Al1 Mg2 Pt1 (P63/mmc) was studied in r²SCAN, where its V/N equals 17.7 Å3/atom.
Within r²SCAN, Al1 La1 Pt2 (Pnma) is found to have a mean specific surface energy of the Wulff polyhedron of 1.205 J/m2, a fractional area of the dominant set of symmetry-equivalent faces on the Wulff polyhedron of 27 %, a degree of flatness of the equilibrium particle shape of 1.06, an elongation ratio of the Wulff shape of 1.13, a degree of sphericity of the equilibrium crystal habit of 0.95 and an energy of formation for a particle 5 nanometres in size of -1.003 eV per atom.
Bi1 Dy3 O3 (C2/m) was studied in r2SCAN+rVV10 (remark: 4f moments left out), where its net spin moment equals 0.00 μB per atom.
Within PBEsol, O12 Sn1 V4 (C2/c) is found to have a B_0 of 60 GPa.